Calculations on a Si atom (bonded to 1 O at 1.68 Å and 3 Si at 2.33 to 2.58 Å; 1.4 Å from the defect's centre; 0.7 Å into the Si from the interface) at an O vacancy (charge 0; 0.3 Å into the Si from the interface) in a stack of SiO2 on Si(001) with HSE06 ΔSCF (remark: atoms' shifts narrowly missed their lab check; one small model of the interface; the frozen core made Si's shifts 12% too large in test molecules) yield a XPS binding-energy shift of Si 2p from the same atom's defect-free value of -0.67 eV.